Calculated properties

Formula, Symmetry, Case, Method, Remark, Result
tetragonal Y3ScAg2, P4/mmm, "(101) facet, 13.6 Å film", HSEsol, -, average DOS within approximately ±0.2 eV of the Fermi level 0.749 states/eV per atom
TiNbMnRu, P4mm, "(110) surface, 6.4 Å film", r2SCAN+rVV10, doubtful, E_surf 2.77 J m-2
Li2BiSbTe4, P2/m, -, GGA-PBEsol, -, calculated largest spacing between adjacent energy levels near the Fermi level 0.799 eV; calculated energy gap between occupied and unoccupied states 0.799 eV
rhombohedral Sc2In2TeSe3, R3m, -, MACE-MPA-0 (machine-learned potential), -, Debye temperature ΘD from the average sound velocity 198.8 K
trigonal Nb3Mo3CN5, P3m1, "P_C, 1 in 4", GGA-PBEsol, -, energy of substitution 2.18 eV
trigonal RbScGeCl6, P312, "(11-20) facet, 6.7 Å film", HSE, -, calculated band gap 4.79 eV
monoclinic In3Se2S2, C2/m, "(110) facet, 11.1 Å film", PBEsol+D3(BJ), -, calculated band gap 0.00 eV
monoclinic IrPtCo6Si4, Pm, -, PBEsol+DMFT, -, highest long-lived on-site d-electron moment in the paramagnetic (PM) phase 0.371 μB; largest unscreened (instantaneous) d-shell local moment 1.421 μB; quasiparticle mass enhancement 1.542